Simulation summary

- elemental tantalum (Ta) (#227): r2SCAN mass density 16.13 g cm⁻³, mean distance to the closest neighbouring atom 2.859 Å, lattice parameter a 7.647 Å, d<sub>avg</sub> (Ta site to first-shell neighbours) 2.990 Å; vs expt.: Ta (Im-3m): density 16600 kg/m³ (at STP)